Calculated properties

With LDA, we obtain for Ir2AuZn4 (space group Cmmm) a near-Fermi-level density of states (DOS, window half-width ≈ 0.4 eV) of 0.298 states/eV per atom.

With BEEF-vdW, we obtain for neutral Bᵢ in Zr₅RhZn₄ (space group P4/mmm) (supercell of 40 atoms) a near-Fermi-level density of states (DOS, window half-width ≈ 0.4 eV) of 0.570 states/eV per atom.